DFT results

At the r²SCAN+D3(BJ)-ATM level, RbCdInI6 [P312, No. 149] shows a static dielectric constant of 8.0.